First-principles data

We ran r²SCAN+rVV10 on HfCl4 adsorbed on a full inhibitor layer of bis(dimethylamino)dimethylsilane (bound by SiMe2(NMe2)2 → SiC4H12N* + C2H6N*; 1.1 per nm²), less one molecule per cell, on pristine TiN(100) (1.78 nm² periodic slab model) (remark: not checked against measurements) and found that its molecular adsorption energy (negative if bound) is -3.75 eV.